Simulation summary

When PF3 (I-43d) is calculated with HSE06+D3, the magnetization M is 0.0 μ_B/atom.